InMnF₆ [P-1] by r2SCAN+U → energy of formation -2.78 eV per atom
MgNaK₂Br₅ [Cmc2₁] by r2SCAN+rVV10 → energy of formation -1.83 eV per atom
V₂ZrSrO₈ [C2/m] by DFT (r2SCAN) → energy of formation -3.06 eV per atom
VNb₂Te₄ [C2/m] by DFT (r2SCAN) → energy of formation -0.58 eV per atom
C₈H₁₃N₂O₅P [Pc] by r2SCAN+rVV10 → energy of formation -0.50 eV per atom
In2Sb3 [R-3m] by r2SCAN+rVV10 → energy of formation -0.05 eV per atom
Sn₃Pd₄Ba₂ [Cmce] by DFT (r2SCAN) → energy of formation -0.67 eV per atom
FeCo3N [Pm-3m] by DFT (r2SCAN) → energy of formation -0.01 eV per atom